First-principles data

With PBE0, we obtain for Pb4Sn4S2Te3Se3 (P2/m) (remark: doubtful: it includes the strain energy of another functional's geometry) a mixing energy relative to Pb2Sn2SSe3 and Pb2Sn2STe3 in the R-3m structure of 18.73 meV/atom.
With revTPSS, we obtain for Pb4Sn4S2Te5Se (P2/m) (remark: doubtful: it includes the strain energy of another functional's geometry) a mixing energy relative to Pb2Sn2SSe3 and Pb2Sn2STe3 in the R-3m structure of 5.418 meV/atom.